First-principles data

DFT (r2SCAN) gives Sr3Pt2Au2Ge4 (Immm, #71) a CIELAB lightness of 75, a CIELAB red-green coordinate a* of -7, a b* of 7 and a CIELAB chroma of 9.
r2SCAN+rVV10 predicts that C10H4AgN2S8 (Pnnm, #58) has a CIELAB lightness of 44, a CIELAB red-green coordinate a* of -3, a b* of -6 and a CIELAB chroma of 7.
DFT (r2SCAN) predicts that Zr4RhIr2 (R-3m) has a CIELAB lightness of 73, a CIELAB red-green coordinate a* of 5, a b* of 6 and a CIELAB chroma of 7.
DFT (r2SCAN) predicts that Mg2PdIn (P63/mmc, #194) has a CIELAB lightness of 81, a CIELAB red-green coordinate a* of 0.00, a b* of 1 and a CIELAB chroma of 1.
r2SCAN+rVV10 predicts that SrBiAuSe3 (P21/m, #11) has a CIELAB lightness of 66, a CIELAB red-green coordinate a* of 0.00, a b* of -5 and a CIELAB chroma of 5.
DFT (r2SCAN) predicts that Mg2Ag8In (Imm2) has a CIELAB lightness of 93, a CIELAB red-green coordinate a* of -2, a b* of 13 and a CIELAB chroma of 13.
DFT (r2SCAN) predicts that Sc2MgAu4Ga (R-3m, #166) has a CIELAB lightness of 79, a CIELAB red-green coordinate a* of 4, a b* of 10 and a CIELAB chroma of 11.
DFT (r2SCAN) predicts that Pd2CuAs (Fm-3m, #225) has a CIELAB lightness of 78, a CIELAB red-green coordinate a* of -11, a b* of 2 and a CIELAB chroma of 11.
DFT (r2SCAN) predicts that Sr2Pt8As (Amm2) has a CIELAB lightness of 82, a CIELAB red-green coordinate a* of 1, a b* of 5 and a CIELAB chroma of 6.
DFT (r2SCAN) gives CeFeSi (P4/nmm, #129) a CIELAB lightness of 74, a CIELAB red-green coordinate a* of 2, a b* of 3 and a CIELAB chroma of 4.
DFT (r2SCAN) gives RhB (P63/mmc, #194) a CIELAB lightness of 71, a CIELAB red-green coordinate a* of 1, a b* of -2 and a CIELAB chroma of 2.
DFT (r2SCAN) predicts that HfV4In (F-43m, #216) has a CIELAB lightness of 80, a CIELAB red-green coordinate a* of 3, a b* of 2 and a CIELAB chroma of 4.